First-principles data

Measurements on bulk CdTe (F-43m) find a band gap of 1.44 eV (298 K). HSE06@PBE gives the (1 1 0) facet of cubic cadmium(II) telluride (11.7 Å film) a calculated E_g (direct) of 1.897 eV.